DFT results

DFT-PBEsol gives La3Pd4Pb4 in Immm a DOS within ~0.4 eV of EF of 0.594 states/eV per atom.
DFT-PBEsol predicts that Ti5Pd2NiSi8 in Pm (-2% (001) biaxial strain) has a DOS within ~0.4 eV of EF of 0.440 states/eV per atom, a strain-induced change in total energy of 9.311 meV per atom and a ⟨σ∥⟩ (tension positive) of -5.271 GPa.
DFT-PBEsol predicts that Ir2Rh4Al3Ga3 in Pmmm (+2.4% strain along [100], no Poisson relaxation) (remark: doubtful: the average over energy may be far from the value at the Fermi level itself, and can even change the other way) has a DOS within ~0.4 eV of EF of 0.363 states/eV per atom.
LDA (VWN) predicts that Mn2RuGa3 in P4/mmm has a DOS within ~0.4 eV of EF of 0.798 states/eV per atom and a maximum site-projected spin moment of 2.631 μB.